Simulation summary

rev-vdW-DF2//r2SCAN+rVV10 gives the reaction Mg(CH3)* + F* + Al(CH3)3(g) → Mg(CH3)2* + AlF(CH3)2(g) at a top Mg atom (originally bonded to 5 F) on (110) MgF2 (1.58 nm² cell) (remark: not checked against measurements; a state may be metastable) a ligand-uptake reaction energy of 1.46 eV. harmonic transition-state theory on rev-vdW-DF2 gives the reaction Ti(CH3)Cp2* → Ti(CH3)(Cp)* + (Cp)* on Si-terminated C54-TiSi2(111) (remark: this method missed its lab check on barriers; a much lower path may exist; DFT didn't follow the whole path) a log10 k_f(200 °C) in s⁻¹ of -1.4, a log10 k_f(300 °C) in s⁻¹ of 1.1 and a log10 k_f(400 °C) in s⁻¹ of 2.9. rev-vdW-DF2 gives the adsorbed Ta(NH2)(HI) species on the N-terminated (10-11) facet of ε-phase TaN a Bader net charge Q_ads of 0.60 e, a ΔWF on adsorption, 1.12 nm² per adsorbate of -0.59 eV and a highest adsorbate normal-mode frequency (harmonic approximation) of 3435 1/cm. r2SCAN gives a Ga atom (neighbours O at 1.79, 1.81 and 1.85 Å; H at 1.69 Å; nearest metal Ga at 3.02 Å; 1.69 Å from the defect) at an O vacancy holding one H (charge -1; as H on metal; the missing O was bonded to 2 Ga and 1 Zn; nearest metals Ga at 1.7 Å, Ga at 1.8 Å, Zn at 3.1 Å, Zn at 3.3 Å and In at 3.4 Å) in a-InGaZnO4 (low density, 5.24 g/cc) (remark: not checked against measurements; a learned potential made the glass; metals trap two of the electrons, and in HSE06 such forms are almost never as stable as charge +1; without the cell's charged background, about 0.2 eV higher per unit of positive charge; with the core hole its sign may differ) an initial-state gallium 1s core-electron binding energy minus its mean value in the film without defects of 0.20 eV and a defect-induced initial-state shift in the Ga 1s binding energy of the same atom of 0.35 eV. PBEsol with a finer k-mesh on r2SCAN+rVV10 geometries predicts that a short-circuited Ni(001)/Hf0.5Zr0.5O2(001)/Ni(001) capacitor with the film in the ferroelectric Pca2_1 phase (8 cation planes thick, ordered alloy, fcc Ni strained to fit the film, abrupt single-domain model, polarization counted from cubic fluorite) (remark: the same calculation in r2SCAN+rVV10 missed its lab check; includes any change in the interface's bonding) has a ΔΦ_B for electrons (P away from electrode − P toward electrode) of -0.16 eV. r2SCAN+rVV10 gives HfO2 (Pbcn, SG 60) with tin at 37.5% of cation sites (stress-free, one quasi-random Hf20Sn12O64 cell) an average volume per cation of 36.04 Å^3. DLPNO-CCSD(T)/CBS//B3LYP-D4 plus ωB97M-V/SMD solvation with no outer waters predicts that the reaction [SbF2(OH)(H2O)2] + HF ⇌ [SbF3(H2O)2] + H2O in aqueous solution (remark: not checked against measurements, and ωB97M-V/SMD's mean absolute error on binding constants is 8.1 log units) has a decimal logarithm of the equilibrium constant K at 25 °C of 5.3. r2SCAN+rVV10 predicts that phenol adsorbed on TiN (100), bare (1.16 nm² cell) (remark: not checked against measurements) has an energy of molecular adsorption, with negative values meaning bound of -1.13 eV.